Simulation summary

Task: estimate the PBE0-D3(BJ)//ωB97X-D3(BJ) result for dissociative electron attachment to gas-phase GeHF<sub>2</sub>Cl yielding GeF<sub>2</sub>Cl⁻ + H (remark: not checked against measurements).
Answer: thermodynamic threshold energy at 0 K -0.35 eV

Task: estimate the scalar-relativistic r²SCAN result for a pair of neutral F and Bi atoms in vacuum (lowest-energy electronic solution found, vs. two non-interacting atoms) (remark: not checked against measurements).
Answer: interaction energy ΔE<sub>int</sub> at 0.6 Å 657.5 eV, interaction energy ΔE<sub>int</sub> at 0.7 Å 385.3 eV and interaction energy ΔE<sub>int</sub> at 0.8 Å 235.9 eV